Co2PtNi3Al6 (P2/m, No. 10); DFT (r2SCAN); magnetic moment 0.18 μB/atom
Y3Sc2In2N7 (R3m, No. 160), In_{Sc}^{0} (site 1 of 2), supercell of 42 atoms; r²SCAN0; calculated max. energy gap near EF 3.256 eV; calculated energy gap between occupied and unoccupied states 3.256 eV